According to hybrid DFT (HSE06), an O vacancy in the near-interface region of the SiO$_2$/4H-SiC stack with polar interfaces, model 3 (2.3 Å into the amorphous SiO2 from interface 2, the C face, (000-1), of 4H-SiC against SiO2, at a site bonded to 2 Si) (remark: one site in one model; a metastable level; this method missed its lab check) has a (+2/+1) charge transition level above the VBM of 4H-SiC of 0.10 eV, a (+2/+1) level below E$_C$ of 4H-SiC of 3.04 eV, a (+2/+1) charge transition level above the a-SiO$_2$ VBM of 2.67 eV and a depth of the (+2/+1) defect level below the conduction band edge of amorphous SiO$_2$ of 4.80 eV.